Calculated properties

Within r2SCAN+rVV10, MeNH2 adsorbed on Ru(0001), with a full layer of H in fcc hollows (coverage 0.99 per nm², intact) (remark: not checked against measurements) is found to have an adsorbate binding energy E$_b$ (more negative = stronger binding) of -0.61 eV.
Within RPA@PBEsol//r2SCAN+rVV10, AlCl3 adsorbed on amorphous Si3N4 with 4.3 NH2 and 4.3 NH per nm² (coverage 0.86 per nm², intact) (remark: not checked against measurements; one small patch, and a learned potential made the glass; counts from the monomer, though the vapour can be largely dimers; the surface is metastable, as it has a lower form) is found to have an adsorbate binding energy E$_b$ (more negative = stronger binding) of -2.32 eV.